{"compound": "Sn₂Zn₂As₃N", "space_group": "C2, monoclinic", "method": "r2SCAN + SOC", "remark": "The undoped crystal's own electrons and holes change the coefficient by 10 μV/K or more up to 10¹⁹ per cm³ at 300 K, up to 10²⁰ at 600 K and up to 10²⁰ at 900 K, and the second set's often at heavier doping and lower temperature too. Those values, of which some even have their sign reversed, hang on the gap, and on giving electrons and holes the same relaxation time. r2SCAN usually makes a gap too narrow. HSE06 gives these bands a gap of 0.27 eV", "Seebeck coefficient α without doping (third most conductive axis, T = 300 K) [μV/K]": -111, "Seebeck coefficient α without doping (third most conductive axis, T = 600 K) [μV/K]": -100, "Seebeck coefficient α without doping (third most conductive axis, T = 900 K) [μV/K]": -100}
{"compound": "β-Na₂S₂", "method": "DFT (r2SCAN)", "wavenumber of the most intense infrared band [cm-1]": 231, "integrated intensity of the strongest infrared absorption band [km/mol]": 236, "total IR intensity [km/mol]": 494, "highest infrared-active longitudinal optical mode frequency [cm-1]": 280}